Simulation summary

## Li9Mn4Ge3O16 (space group R3)
DFT-r2SCAN results
maximum local magnetic moment: 3.77 μ_B
magnetic polarization J: 0.71 T
Fermi-level spin polarization magnitude: 100 %
lowest energy among non-FM spin configurations, referenced to FM: 54 meV per magnetic atom

## cesium nitrite (CsNO2) (space group Amm2)
r²SCAN+rVV10 results
theoretical density: 3.79 g/cm³
formation energy ΔEcp relative to the most competing phases: 13 meV atom⁻¹
cohesive energy: 3.86 eV atom⁻¹
measured: CsNO2 (cubic, Pm-3m): density 3.5 g/cm³

## LiMnSi2O6 (space group C2/c)
r²SCAN+U+rVV10 results
heat of formation: -2.7 eV atom⁻¹

## CdSb (space group Fm-3m)
r²SCAN+rVV10 results
theoretical density: 7.40 g/cm³
formation energy ΔEcp relative to the most competing phases: 161 meV atom⁻¹
cohesive energy: 1.97 eV atom⁻¹
DOS at EF: 0.52 per eV per atom
measured: CdSb (orthorhombic, Pbca): density 6.92 g/cm³

## ZrRu3B (space group Pm-3m)
DFT-r2SCAN results
bulk modulus K: 252 GPa

## KSH (space group P21/m)
r²SCAN+rVV10 results
heat of formation: -0.9 eV atom⁻¹
measured: KSH (R-3m): formation enthalpy -265.1 kJ/mol (298 K)

## LuHfTaO6 (space group Imm2)
DFT-r2SCAN results
computed bandgap energy: 2.9 eV

## Ba3Ir2O9 (space group R-3m)
r²SCAN+rVV10 results
volume per atom: 14 Å3/atom

## silver bromide (AgBr) (space group P-3m1)
DFT-HSE06 results
computed bandgap energy: 0.9 eV
measured: AgBr (phase not stated): band gap 2.7 eV (50 K)

## NiMo2O7 (space group C2/c)
DFT-r2SCAN results
volume per atom: 11 Å3/atom

## EuF2 (space group Pnma)
DFT-HSE06 results
Eg (HSE06): 3.15 eV

## potassium metasilicate (K2SiO3) (space group Cmc2_1)
DFT-PBE results
computed bandgap energy: 3.8 eV